Calculated properties

According to DFT (r2SCAN), MgNi2Al (space group P4/mmm) has a mean density of states in a window of roughly ±0.2 eV centred on E_F of 0.501 states/eV per atom, a Fermi-surface average of v_F of 4.824 10⁵ m/s, an intraband plasma frequency ω_p (isotropic average) of 6.226 eV, an in-plane Drude plasma frequency of 5.980 eV, a c-axis Drude plasma frequency of 6.693 eV and a direction-averaged ρλ of 8.106 10⁻¹⁶ Ω m².
At the DFT (r2SCAN) level, ω-Zr shows a mean density of states in a window of roughly ±0.2 eV centred on E_F of 0.905 states/eV per atom and a Fermi-surface average of v_F of 3.467 10⁵ m/s.
According to DFT (PBEsol), Ni2Cu3 (space group C2/m) has a mean density of states in a window of roughly ±0.2 eV centred on E_F of 0.782 states/eV per atom, a shear modulus (VRH average) of 75.65 GPa, a polycrystalline Young's modulus (Hill) of 200.9 GPa, an intraband plasma frequency ω_p (isotropic average) of 4.704 eV, a direction-averaged ρλ of 9.948 10⁻¹⁶ Ω m² and a Hill-averaged Poisson ratio of 0.328.
At the LAK level, Sr2CaInO (space group P4/mmm) (remark: doubtful) shows a mean density of states in a window of roughly ±0.2 eV centred on E_F of 0.431 states/eV per atom.